RPBE//r²SCAN+rVV10 gives the etch step (*Si)Si(OH)3 + H2O2(g) → *Si(OH) + Si(OH)4(g) (H2O2 breaking the last Si-Si back bond; once the site has reacted with 2 H2O) on H-terminated Si(110) (one H per surface Si atom) (1.25 nm² cell) (remark: not checked against measurements) an adsorption energy before reaction (negative if bound) of -0.16 eV.